DFT results

Calculations on Co₈FeSe₈ (Fm3̄m, #225) with PET-OMat-S (machine-learned potential) yield a shear modulus (Hill average) of 40.44 GPa, a Young's modulus (Hill average) of 106.3 GPa, an elastic constant C11 of 156.9 GPa, an elastic constant C12 of 64.30 GPa, an elastic constant C44 of 36.94 GPa and a highest zone-centre vibration of the computed cell of 316.5 cm⁻¹.